Computed values

InAl3PSb3 (space group R3m) | OFR2 | theoretical VBM–CBM gap 0.50 eV
Sc4InSnC2 (space group No. 187) | HSE06 | theoretical VBM–CBM gap 0.00 eV
Ti4MoNi (space group No. 123) | PBEsol | theoretical VBM–CBM gap 0.00 eV
MgZn2Se2Te (space group Cmc21) | HSE06 | theoretical VBM–CBM gap 2.06 eV
Fe3GaSi2 (space group No. 191), (0001) plane strained biaxially by +1.6% | HSE03 | theoretical VBM–CBM gap 0.00 eV
CaSF (space group C2/m), on the lattice of BaSF | PBEsol | theoretical VBM–CBM gap 1.58 eV
Mg2SiO4 (space group No. 36) | PBEsol | theoretical VBM–CBM gap 4.71 eV; vs lab value: Mg2SiO4 (forsterite, Pnma): optical gap = 7.5 eV (single crystal, onset of absorption, possibly excitonic, band gap may be higher, optical transmission)
Rb2TeO4 (space group I4/mmm) | r2SCAN (remark: doubtful: two programs disagree under PBEsol) | theoretical VBM–CBM gap 1.78 eV
InGaAlSb3 (space group No. 156) | r2SCAN0 | theoretical VBM–CBM gap 1.36 eV
GeCdSn2SbAs3 (space group Cm) | HSEsol | theoretical VBM–CBM gap 0.00 eV
TiNbSi3C5 (space group No. 156) | v2-sregTM | theoretical VBM–CBM gap 0.00 eV
marcasite-type RuAs2 (space group Pnnm), +3% uniaxial strain along [001], other dimensions held | HSE06 | theoretical VBM–CBM gap 0.89 eV; vs lab value: unstrained RuAs2 (Pnnm): optical gap = 0.8 eV (300 K, direct, approximate)